{"compound": "Rb4GeWSe6", "space_group": "No. 1", "method": "r2SCAN+rVV10", "band centre from the valence band top (filled shells, W 5d) [eV]": -3.11, "electrons per atom (filled shells, Se 4p)": 4.7, "band centre from the valence band top (filled shells, Se 4p) [eV]": -2.52}